Computed values

## ScAgSe₂ (P3̄m1, no. 164), (101̄0) slab, film thickness 16.7 Å
LDA results
electron affinity (EA): 4.91 eV

## Zr₄Zn₆AlSn₅ (Fmmm, no. 69)
r2SCAN results
volume: 19.1 Å3/atom